According to PBEsol, LaPt2Mg2 in P4/mmm has a bulk modulus of 94 GPa.

At the MACE-MPA-0 (machine-learned potential) level, ordered In0.5Al0.5Sb0.75As0.25 in R3m shows a bulk modulus of 46 GPa.

At the PET-OMAD-S (machine-learned potential) level, HfRhPtAu in Pmmm shows a bulk modulus of 212 GPa.

According to PBEsol, Fe3As2 in P-3m1 has a bulk modulus of 167 GPa.

At the SG4 level, magnesium germanium nitride in I-42d shows a bulk modulus of 158 GPa.

According to PBEsol, Ta3TiC2Sn2 in P3m1 has a bulk modulus of 136 GPa.

According to PET-OMat-S (machine-learned potential), LaLuCo2Si2 in Imma (remark: doubtful: it relaxed to a cell whose proportions differ from the given one's by over 8%) has a bulk modulus of 71 GPa.

At the PET-OMAD-S+D3(BJ) (machine-learned potential) level, Li2HfI6 in P-31m shows a bulk modulus of 20 GPa.

According to PET-OMAD-S+D3(BJ) (machine-learned potential), ordered In0.75Ga0.25SbSe in Cm has a bulk modulus of 26 GPa.

According to PET-OMat-S (machine-learned potential), TbSc4 in Fmmm has a bulk modulus of 47 GPa.

At the MACE-MPA-0 (machine-learned potential) level, Bi2Te2O7 in C2/m shows a bulk modulus of 21 GPa.

At the MACE-MPA-0 (machine-learned potential) level, TaNi6Sn in P4/mmm shows a bulk modulus of 190 GPa.